First-principles data

Ta2W2S7Te (P3m1), V substituting for W (next to 3 S and 3 Te), 1 in 8 / r2SCAN+D3(BJ) (remark: doubtful: the cells may differ in a second way, such as a distortion that only some of them made, so their differences needn't come from the stated change) / DOS near EF (about ±0.4 eV) 0.426 states/eV per atom